Computed values

Compound; Space group; Theory; Result
TaLu3O7; P-1, #2; r2SCAN; "single-crystal elastic constant C11 321 GPa; single-crystal elastic constant C12 122 GPa; single-crystal elastic constant C13 125 GPa; single-crystal elastic constant C22 270 GPa; single-crystal elastic constant C23 99.7 GPa; single-crystal elastic constant C33 309 GPa"
AlInZn2La4; R-3m, #166; r2SCAN; "EFG tensor eigenvalue V_zz for Zn -0.11 ×10²¹ V/m²; EFG asymmetry (Zn) 0.00; magnitude of e²qQ/h at the Zn site 0.313 MHz; maximum zinc nuclear quadrupole resonance (NQR) frequency 0.094 MHz; EFG tensor eigenvalue V_zz for In 0.84 ×10²¹ V/m²; EFG asymmetry (In) 0.00"